GaInCs2F6 (R3) / r2SCAN+rVV10 / volume 19.9 Å³/atom